DFT results

GGA-PBEsol gives Ti on Mg's site in MgO (Fm-3m) (charge +2) a Ti–O interatomic distance (6 closest O neighbours) of 1.99 Å and a radial force constant kr between Ti and each of its 6 nearest O neighbours of 3.3 eV/Å².